DFT results

Within PBEsol+DMFT, LaMnP2 in R-3m (on the lattice of LaTiP2) is found to have a largest lasting magnetic moment of any d shell in the paramagnetic regime of 3.207 μB and a maximum instantaneous local moment of a d shell of 3.450 μB.